rhombohedral K$_{3}$Na$_{3}$VI$_{8}$ (R-3m, No. 166)
functional: r²SCAN+U+rVV10
saturation magnetization: 0.060 T

trigonal (NH$_{4}$)$_{2}$MoF$_{6}$ (P-3m1, No. 164)
functional: r²SCAN+U+rVV10
saturation magnetization: 0.16 T